{"formula": "TbPt4In", "sg": "F-43m", "xc": "DFT-r2SCAN", "modulus of rigidity (G) [GPa]": 59.6, "Young modulus [GPa]": 161, "Poisson's coefficient ν": 0.35, "density [g/cm³]": 16, "modulus of hydrostatic compression [GPa]": 179, "universal anisotropy factor AU": 0.50}
{"formula": "cubic ammonium hexachlorostannate ((NH4)2SnCl6)", "sg": "Fm-3m, No. 225", "xc": "r²SCAN+rVV10", "modulus of rigidity (G) [GPa]": 6.9, "Young modulus [GPa]": 18.2, "Poisson's coefficient ν": 0.32, "density [g/cm³]": 2.40, "modulus of hydrostatic compression [GPa]": 17.0, "universal anisotropy factor AU": 0.38, "expt.": "shear modulus = 8.5 GPa (292 K, Hill average of single-crystal elastic constants), Young's modulus = 21.2 GPa (292 K, Hill average of single-crystal elastic constants), Poisson's ratio = 0.24 (292 K, Hill average of single-crystal elastic constants), density = 2.4 g/cm³ (cubic, single crystal, 292 K), bulk modulus = 13.6 GPa (single crystal, 292 K, from single-crystal elastic constants)"}
{"formula": "tetragonal Ag4SeS", "sg": "P4mm, No. 99", "xc": "DFT-r2SCAN", "modulus of rigidity (G) [GPa]": 9.7, "Young modulus [GPa]": 25.7, "Poisson's coefficient ν": 0.33, "density [g/cm³]": 6.38, "modulus of hydrostatic compression [GPa]": 22.3, "universal anisotropy factor AU": 8.2, "expt.": "Ag4SeS (aguilarite, P21/c): density = 7.586 g/cm³ (specific gravity of mineral)"}
{"formula": "Y5ZnIn4", "sg": "P4/mmm", "xc": "DFT-r2SCAN", "modulus of rigidity (G) [GPa]": 30.5, "Young modulus [GPa]": 78.8, "Poisson's coefficient ν": 0.29, "density [g/cm³]": 6.27, "modulus of hydrostatic compression [GPa]": 63.1, "universal anisotropy factor AU": 2.4}
{"formula": "Ba2Ru2Ga5", "sg": "P4/mmm", "xc": "DFT-r2SCAN", "modulus of rigidity (G) [GPa]": 24.0, "Young modulus [GPa]": 63.1, "Poisson's coefficient ν": 0.31, "density [g/cm³]": 5.83, "modulus of hydrostatic compression [GPa]": 51.2, "universal anisotropy factor AU": 7.4}
{"formula": "orthorhombic LiYbSb", "sg": "Pnma, No. 62", "xc": "DFT-r2SCAN", "modulus of rigidity (G) [GPa]": 31.8, "Young modulus [GPa]": 75.3, "Poisson's coefficient ν": 0.19, "density [g/cm³]": 7.06, "modulus of hydrostatic compression [GPa]": 38.5, "universal anisotropy factor AU": 0.53}
{"formula": "kagome iron monostannide", "xc": "DFT-r2SCAN", "modulus of rigidity (G) [GPa]": 52.4, "Young modulus [GPa]": 133, "Poisson's coefficient ν": 0.27, "density [g/cm³]": 7.89, "modulus of hydrostatic compression [GPa]": 94.6, "universal anisotropy factor AU": 0.31}
{"formula": "Pt2PdGa", "sg": "P4/mmm", "xc": "DFT-r2SCAN", "modulus of rigidity (G) [GPa]": 65.9, "Young modulus [GPa]": 179, "Poisson's coefficient ν": 0.36, "density [g/cm³]": 15.9, "modulus of hydrostatic compression [GPa]": 217, "universal anisotropy factor AU": 0.37}
{"formula": "rhombohedral LaAuAl4Ge2", "sg": "R-3m, No. 166", "xc": "DFT-r2SCAN", "modulus of rigidity (G) [GPa]": 52.1, "Young modulus [GPa]": 131, "Poisson's coefficient ν": 0.25, "density [g/cm³]": 5.87, "modulus of hydrostatic compression [GPa]": 88.4, "universal anisotropy factor AU": 0.31}
{"formula": "D024 HfPt3", "sg": "P6_3/mmc, No. 194", "xc": "DFT-r2SCAN", "modulus of rigidity (G) [GPa]": 114, "Young modulus [GPa]": 296, "Poisson's coefficient ν": 0.30, "density [g/cm³]": 19.7, "modulus of hydrostatic compression [GPa]": 251, "universal anisotropy factor AU": 0.08}
{"formula": "tetragonal LaPdAgGe2", "sg": "I-4m2, No. 119", "xc": "DFT-r2SCAN", "modulus of rigidity (G) [GPa]": 45.4, "Young modulus [GPa]": 119, "Poisson's coefficient ν": 0.31, "density [g/cm³]": 8.23, "modulus of hydrostatic compression [GPa]": 102, "universal anisotropy factor AU": 0.31}
{"formula": "rhombohedral MgAl3Ge3", "sg": "R-3, No. 148", "xc": "DFT-r2SCAN", "modulus of rigidity (G) [GPa]": 27.0, "Young modulus [GPa]": 69.3, "Poisson's coefficient ν": 0.28, "density [g/cm³]": 3.68, "modulus of hydrostatic compression [GPa]": 51.3, "universal anisotropy factor AU": 0.97}